Calculated properties

Within HSE06 ΔSCF on r²SCAN+rVV10 geometries, a Cl atom (in BCl2; bonded to B) of reacted BCl3 (split into BCl2 (on O and Zn) and Cl (on Zn)) on pristine (10-10)-oriented slab of wurtzite-phase ZnO (adsorbed at an areal density of 0.75/nm²) (remark: its lab check passed, but had no case like this; other products may be lower) is found to have a Cl 2p3/2 core ionization energy (relative to the vacuum level of the surface with no adsorbate, calibrated using one experimental peak) of 205.70 eV.